First-principles data

compound & symmetry & functional & refractive index in r2SCAN & birefringence in r2SCAN \\
\hline
SrBi$_2$O(BO$_3$)$_2$ & #173 & r2SCAN, on the structure from r2SCAN, of the electrons alone, at long wavelengths & 2.069 & 0.188 \\